Simulation summary

formula; space group; case; functional; remark; result
Co3NiSi8; I4/mmm; Ge substituting for Si, 6.25% Ge; DFT-PBE; -; electronic density of states near the Fermi level (within about 0.4 eV) 0.259 states/eV per atom
hcp La; P6_3/mmc; -; DFT (LDA); -; electronic density of states near the Fermi level (within about 0.4 eV) 1.885 states/eV per atom
Zr4CN3; R-3m; neutral antisite N on the C sublattice, 32-atom cell; DFT-PBE; -; electronic density of states near the Fermi level (within about 0.4 eV) 0.290 states/eV per atom
Rb3As; P63/mmc; S substituting for As, 1 in 6; SCAN; -; electronic density of states near the Fermi level (within about 0.4 eV) 0.138 states/eV per atom
Nb4VC2N3; P-6m2; Mn substituting for vanadium, 1 in 4; DFT-PBE; -; "electronic density of states near the Fermi level (within about 0.4 eV) 0.426 states/eV per atom; spin polarisation in the vicinity of the Fermi level -6.67 %; total spin magnetic moment of the cell 1.392 μB; largest local spin magnetic moment μ_spin 0.706 μB"
Pb2TiNbO6; P4/mmm; N substituting for O (next to 1 Nb and 1 Ti), 1 in 18; DFT-PBEsol; doubtful: the average over energy may be far from the value at the Fermi level itself, and can even change the other way; electronic density of states near the Fermi level (within about 0.4 eV) 0.194 states/eV per atom
La4Mn3FeSi4; I-42m; -; DFT-PBEsol; -; "electronic density of states near the Fermi level (within about 0.4 eV) 0.968 states/eV per atom; spin polarisation in the vicinity of the Fermi level -40.45 %; largest local spin magnetic moment μ_spin 1.640 μB; mixing energy relative to LaFeSi and LaMnSi in the P4/nmm structure 7.412 meV per atom"
hcp In; P63/mmc; Cd substituting for In, 2.78% Cd; DFT (r2SCAN); -; electronic density of states near the Fermi level (within about 0.4 eV) 0.464 states/eV per atom
C15 ScNi2; -; -; DFT (LDA); -; electronic density of states near the Fermi level (within about 0.4 eV) 0.749 states/eV per atom
Pt3Al7; Im-3m; -; DFT-PBEsol; doubtful: the k-mesh, or the interpolation on it, may be too coarse; electronic density of states near the Fermi level (within about 0.4 eV) 0.252 states/eV per atom
LaMg2Al3; P6/mmm; Cu substituting for Mg, 1 in 12; DFT-PBEsol; -; electronic density of states near the Fermi level (within about 0.4 eV) 0.479 states/eV per atom
KLaRuO4; I4mm; N substituting for O (next to 1 Ru), under +3% of biaxial strain in the (001) plane, 5% N; DFT-PBEsol; -; electronic density of states near the Fermi level (within about 0.4 eV) 0.658 states/eV per atom
TaNbCP; P-6m2; -; LAK; -; electronic density of states near the Fermi level (within about 0.4 eV) 0.423 states/eV per atom
Pd3NiGe2Si2; Pm; -; LAK; -; electronic density of states near the Fermi level (within about 0.4 eV) 0.258 states/eV per atom
RhPt; R-3m; neutral antisite Rh on the Pt sublattice, 32-atom cell; DFT-PBEsol; -; electronic density of states near the Fermi level (within about 0.4 eV) 1.545 states/eV per atom
Zr3Ag; Pm-3m; -; DFT (r2SCAN); -; electronic density of states near the Fermi level (within about 0.4 eV) 1.217 states/eV per atom
IrCu6Al; P4/mmm; Au substituting for Ir, 1 in 4; LAK; -; electronic density of states near the Fermi level (within about 0.4 eV) 0.350 states/eV per atom
Ti3Co3GeSi2; P-6; Ga substituting for Si (next to 3 Co and 6 Ti), 1 in 6; DFT-PBEsol; -; electronic density of states near the Fermi level (within about 0.4 eV) 0.751 states/eV per atom
RhIrO4; Cmmm; -; DFT-PBEsol; -; electronic density of states near the Fermi level (within about 0.4 eV) 0.487 states/eV per atom
Hf4CN3; Pm-3m; Ti substituting for Hf (next to 6 N), 1 in 16; DFT (r2SCAN); -; electronic density of states near the Fermi level (within about 0.4 eV) 0.280 states/eV per atom
CaIrO3; Cmcm; neutral O vacancy (5-fold site), 30-atom cell; DFT (LDA); -; electronic density of states near the Fermi level (within about 0.4 eV) 0.508 states/eV per atom
Fe6CoPt; P4/mmm; -; DFT-PBEsol; -; "electronic density of states near the Fermi level (within about 0.4 eV) 0.785 states/eV per atom; spin polarisation in the vicinity of the Fermi level -34.29 %; largest local spin magnetic moment μ_spin 2.696 μB"
ThPt3; P63/mmc; -; r2SCAN+SOC; -; electronic density of states near the Fermi level (within about 0.4 eV) 0.257 states/eV per atom
rhombohedral Bi; -; -; LAK; doubtful; electronic density of states near the Fermi level (within about 0.4 eV) 0.128 states/eV per atom